Computed values

Task: estimate the r²SCAN result for Au₉Cu₂Ca₃ (Immm).
Answer: formation energy -0.5 eV per atom

Q: What does r²SCAN give for Au₄Pd₃Mn₂ (C2/m)?
A: The formation energy is -0.3 eV per atom.

Task: estimate the r²SCAN+U+rVV10 result for AlVCl6 (C2/c).
Answer: formation energy -1.6 eV per atom

Task: estimate the r²SCAN result for ZnAu₃Mg (P2₁/m).
Answer: formation energy -0.4 eV per atom

Q: What does r²SCAN give for ordered K₀.₅NaLi₀.₅RhO₃ (C2/m)?
A: The formation energy is -1.4 eV per atom.

Task: estimate the r²SCAN result for TlAuNa₄ (Fmmm).
Answer: formation energy -0.2 eV per atom

Task: estimate the r²SCAN+U result for Ti₄La₃CaO₁₂ (Pm).
Answer: formation energy -3.5 eV per atom

Q: What does r²SCAN+rVV10 give for Rb2NpPuBr8 (P-1)?
A: The formation energy is -1.9 eV per atom.

Task: estimate the r²SCAN result for Ra₃Si₆O₉N₄ (P3).
Answer: formation energy -2.6 eV per atom

Task: estimate the r²SCAN result for SnPt₇ (Fm3̄m).
Answer: formation energy -0.2 eV per atom

Q: What does r²SCAN+rVV10 give for In5Bi2 (C2/m)?
A: The formation energy is 0.0 eV per atom.

Task: estimate the r²SCAN result for InBe₂CsF₈ (C2/m).
Answer: formation energy -3.2 eV per atom